Calculations on the etch step (*NH)SiF(CH3)2 + HF(g) + NH3(g) → *NH2 + NH3(g) + SiF2(CH3)2(g) (HF breaking the last Si-N back bond, with NH3 as the proton's relay) on α-cristobalite SiO2(101) with 4.9 single silanols per nm² (1.63 nm² cell) with r2SCAN+rVV10 yield a length of the new N-H bond in the product of 1.01 Å.